Simulation summary

| Compound | Space group | Case | Functional | Remark | ΔE_sub [eV] |
|---|---|---|---|---|---|
| B20 NiSi | - | Cu_Ni, 1 in 16 | rMS-RPBEl | doubtful: it includes the strain energy of another functional's geometry | 1.59 |
| triclinic Pt2Au2Cu3 | P-1 | In_Au, 1 in 8 | r²SCAN | - | -0.61 |
| ZrAgZn2 | P4/mmm | Cu substituting for Zn, 1 in 16 | r2SCAN+SOC | - | 0.43 |
| triclinic Ni5Sb2 | P-1 | Bi_Sb (10-fold site), 1 in 8 | PBEsol | - | 1.08 |
| chalcopyrite CdSnAs2 | I-42d | S substituting for As, 1 in 20 | PBEsol | doubtful | -0.40 |
| nine-layer rhombohedral BaRuO3 | - | Rb_Ba (site 2 of 2), 1 in 6 | PET-OMAD-S (machine-learned potential) | - | 2.71 |
| monoclinic CoPdAs6 | C2/m | P_As (site 3 of 4), 1 in 24 | PET-OMAD-S (machine-learned potential) | - | -0.12 |
| monoclinic Ag2HgGeSSe3 | Cm | Bi_Ge, 1 in 4 | r²SCAN | - | 1.06 |
| monoclinic MgCd5Te6 | P2 | Bi_Cd (site 3 of 3), 1 in 10 | HSE06 | doubtful: it includes the strain energy of another functional's geometry | 2.57 |
| tetragonal Cd2HgZnTe4 | P-42m | Mn_Zn, 1 in 4 | r2SCAN+rVV10 | - | -0.10 |
| α-cristobalite BeF2 | P4_12_12 | O_F, 1 in 16 | r2SCAN+D3(BJ)-ATM | - | 3.83 |
| Ti5Al2C2N | R-3m | Nb substituting for Ti (next to 3 C), 1 in 20 | HSE06 | - | 0.34 |
| pyrite-type PtN2 | - | Ni_N, 1 in 16 | HSE06 | - | 4.08 |
| Ti5Si3 | P63/mcm | In substituting for Ti (15-fold site), 1 in 20 | HSE06 | - | 2.02 |
| rhombohedral Cd2ZnS2Se | R3 | P_Se (next to 4 Cd), 1 in 4 | HSE06 | - | 2.63 |
| cubic Ta3Al2C | P4_132 | Na_Al, 1 in 8 | r2SCAN+rVV10+SOC | doubtful: it includes the strain energy of another functional's geometry | 3.32 |
| monoclinic Ga2AlN3 | Cc | C_N (site 2 of 3), 1 in 24 | LDA | doubtful: it includes the strain energy of another functional's geometry | 4.81 |
| tetragonal SrCoGa5 | P4/mmm | Ba_Sr, 1 in 4 | PET-OMAD-S (machine-learned potential) | - | 0.78 |
| rhombohedral Pd3Pb2Se2 | R-3m | Ge_Pb (6-fold site), 1 in 8 | HSE06 | doubtful: it includes the strain energy of another functional's geometry | 0.96 |
| Ta2Nb2TiC5 | R3m | Zr substituting for Nb (site 2 of 2), 1 in 8 | PBEsol | - | -0.49 |
| SnGe12Si3 | P3m1 | Sb substituting for Si (site 2 of 3), 1 in 9 | HSE06 | - | 0.81 |
| WPd9Zn2 | P4/mmm | Pt substituting for Pd (site 2 of 4), 1 in 36 | PET-OMat-S (machine-learned potential) | - | -0.05 |
| monoclinic In2Ga3PAs4 | Cm | Al_In (next to 3 As and 1 P), 1 in 6 | AM05 | doubtful: it includes the strain energy of another functional's geometry | -0.47 |
| hexagonal Sc3C2Sb | P6_3/mmc | W_Sc (3-fold site), 1 in 18 | optB88-vdW | doubtful: it includes the strain energy of another functional's geometry | -0.12 |